First-principles data

| formula | symmetry | system | theory | remark | result |
|---|---|---|---|---|---|
| WTaSe<sub>2</sub>Te<sub>2</sub> | P3m1 | neutral tantalum vacancy (VTa) (next to 6 Se), 36-atom supercell, elemental reference states | MACE-MPA-0 (machine-learned potential) | doubtful: it includes the strain energy of another functional's geometry | defect formation enthalpy ΔH<sub>f</sub> 3.34 eV |
| aragonite calcium carbonate (001) | Pnma | d<sub>slab</sub> = 15.9 Å | DFT-LDA | - | ionization energy 5.37 eV |
| Pb<sub>3</sub>Sn<sub>2</sub>STe<sub>4</sub> | Imm2 | - | DFT (PBEsol) | - | ΔH<sub>f</sub> -0.36 eV atom⁻¹ |
| PtSi<sub>2</sub> (010) | Pnnm | d<sub>slab</sub> = 12.0 Å | DFT (PBEsol) | - | work function 4.71 eV |
| MoB (molybdenum monoboride) | C2/c | ruthenium replacing molybdenum (RuMo), 1 out of 14 | r2SCAN+SOC | - | DOS near E<sub>F</sub> (about ±0.4 eV) 0.420 states/eV per atom |
| A15 Ta3Au | Pm-3n | V substituting for Au, 25% V | PBEsol+DMFT | - | largest paramagnetic-state d-shell local moment at long times 0.206 μ_B; largest equal-time local magnetic moment of any d shell 1.837 μ_B |
| Mg2CoAl3 | P63/mmc | - | HSE06 hybrid DFT | - | DOS near E<sub>F</sub> (about ±0.4 eV) 0.375 states/eV per atom |
| AlRh<sub>2</sub>Ta (100) | I4/mmm | d<sub>slab</sub> = 4.0 Å | HSE06 hybrid DFT | - | work function 4.58 eV |
| PdYMg (10-10) | P-62m | d<sub>slab</sub> = 19.2 Å | PET-MAD-S 1.6 (machine-learned potential) | - | surface energy per unit area 1.21 J/m^2 |
| AuTi<sub>2</sub> | I4/mmm | neutral titanium vacancy (VTi), 27 atoms/cell | r2SCAN meta-GGA | - | average outward movement of the atoms coordinating the defect site -0.053 Å; largest displacement magnitude among host-lattice atoms 0.270 Å |
| SnSiGeSe<sub>6</sub> | C2 | - | DFT (PBEsol) | - | average electron effective mass 0.27 m0 |
| SiO<sub>2</sub> (silica) | P1 | neutral boron in an interstitial position (B<sub>i</sub>), 24 atoms/cell | DFT (PBEsol) | - | largest displacement magnitude among host-lattice atoms 0.944 Å |
| FeMgLiO<sub>3</sub> | C2 | neutral iron vacancy (VFe), 36 atoms/cell | r2SCAN meta-GGA | - | average outward movement of the atoms coordinating the defect site 0.167 Å; largest displacement magnitude among host-lattice atoms 0.244 Å |
| InAg<sub>2</sub>Mg | Fm-3m | - | OFR2 | doubtful: it includes the strain energy of another functional's geometry | ΔH<sub>f</sub> -0.15 eV atom⁻¹ |
| TlLaI | - | two-dimensional crystal | PBEsol+D3 | - | electron affinity 3.54 eV |
| TaBa<sub>2</sub>N<sub>3</sub> (001) | C2/c | d<sub>slab</sub> = 19.7 Å | HSE12s | - | ionization energy 4.14 eV |
| InZn<sub>2</sub>Au<sub>2</sub> | I4/mmm | germanium replacing indium (GeIn), 1 out of 5 | r2SCAN meta-GGA | - | DOS near E<sub>F</sub> (about ±0.4 eV) 0.289 states/eV per atom |
| Cd<sub>3</sub>Mg<sub>2</sub>STe<sub>4</sub> | R3m | - | DFT-LDA | - | direction-averaged hole mass m<sub>h</sub> (harmonic mean) 0.235 m0 |
| Fr<sub>2</sub>Te<sub>3</sub> (110) | Cmc2<sub>1</sub> | d<sub>slab</sub> = 20.8 Å | HSE06 hybrid DFT | - | surface energy per unit area 0.10 J/m^2 |
| wolframite-type magnesium molybdate | - | bismuth replacing molybdenum (BiMo), 1 out of 4 | DFT (PBEsol) | - | substitution energy 6.94 eV |
| Ru<sub>2</sub>Si (001) | C2/m | d<sub>slab</sub> = 16.2 Å | r2SCAN+rVV10 | - | work function 4.68 eV |
| PtNi<sub>6</sub>Ge<sub>4</sub> | P3m1 | indium replacing germanium (InGe) (site 1 of 4), 1 out of 12 | rMS-RPBEl | - | DOS near E<sub>F</sub> (about ±0.4 eV) 0.549 states/eV per atom |
| 4H(a)-tantalum diselenide | - | two-dimensional crystal, layer count 1 | HSE06+D3(BJ) | - | DOS near E<sub>F</sub> (about ±0.2 eV) 0.661 states/eV per atom |
| Au<sub>2</sub>Cu<sub>2</sub>Rb<sub>3</sub>KCl<sub>4</sub>Br<sub>8</sub> | P-4m2 | - | HSE06 hybrid DFT | - | atomic volume 31.7 Å³/atom |